Computed values

We ran HISS on the Sn_In-H complex near the amorphous Al2O3/bixbyite In2O3(001) interface (in bixbyite In2O3, 6.6 Å from interface 1) (remark: one site in one model; shallow levels aren't counted) and found that its stable charge across the gap of bixbyite In2O3 is 2 e.